Simulation summary

ωB97M-V//ωB97X-D3(BJ) run on gaseous Y(SH)3, name: tris(sulfanyl)yttrium finished: Y 4d character of the excess-electron orbital in the relaxed anion = 39 %, Y 5s character of the excess-electron orbital in the relaxed anion = 36 %, proportion of the added electron's orbital lying outside the occupied shells of the free atoms at the optimized anion geometry = 18 %, RMS orbital radius of the additional electron in the relaxed negative ion = 2.2 angstrom
ωB97M-V//ωB97X-D3(BJ) run on gaseous YBr3, name: yttrium tribromide finished: Y 4d character of the excess-electron orbital in the relaxed anion = 43 %, Y 5s character of the excess-electron orbital in the relaxed anion = 39 %, proportion of the added electron's orbital lying outside the occupied shells of the free atoms at the optimized anion geometry = 17 %, RMS orbital radius of the additional electron in the relaxed negative ion = 2.0 angstrom